First-principles data

PBEsol on HSE06 geometries gives a Be_Si center in 4H-silicon carbide (4H polytype, charge 0, spin 1, on the hexagonal site of Si, about Cs symmetry, nucleus: C with 1 Be at 1.85 Å and 3 Si at 1.86 to 1.88 Å, 3.14 Å from the atom with the most spin) an isotropic ¹³C hyperfine coupling constant of 9.53 MHz, a ¹³C anisotropic hyperfine parameter b (A∥ = a + 2b) of 6.31 MHz and a site spin magnetisation (Voronoi-cell integration) of 0.167 electrons.

r2SCAN on HSE06 geometries predicts that the Mg_C–Sn_C center in cubic C (carbon) (Fd-3m) (charge -1, spin 1/2, about C1 symmetry, nucleus: C with 3 C at 1.43 to 1.55 Å and 1 Mg at 1.82 Å, with the most spin) (remark: in a test radical the isotropic part was over 25% off the all-electron value) has an isotropic ¹³C hyperfine coupling constant of 176 MHz and a ¹³C anisotropic hyperfine parameter b (A∥ = a + 2b) of 48.6 MHz.